Simulation summary

At the the study of adsorption in HSE06+D4 (starting from r2SCAN's structures) level, Ti6GaSi(0001) [P-6m2] (remark: on one of two sides that nearly tie) shows a ΔE_H* (HSE06+D4) of -1.58 eV, a ΔE_S* (HSE06+D4) of -3.76 eV and an E_ads(H) − E_ads(S) (HSE06+D4) of 2.18 eV.

At the the study of adsorption in HSE06+D4 (starting from r2SCAN's structures) level, TiMo7(1 0 0) [P4/mmm] shows a ΔE_H* (HSE06+D4) of -1.19 eV.

At the the study of adsorption in HSE06+D4 (starting from r2SCAN's structures) level, Sr4Zn3Ge(0 0 1) [Pmm2] shows a ΔE_H* (HSE06+D4) of -0.71 eV, a ΔE_N* (HSE06+D4) of -0.89 eV and an E_ads(H) − E_ads(N) (HSE06+D4) of 0.19 eV.

At the the study of adsorption in HSE06+D4 (starting from r2SCAN+rVV10's structures) level, Ba2SnS4(1 1 0) [P2_1/c] shows a ΔE_H* (HSE06+D4) of 0.78 eV.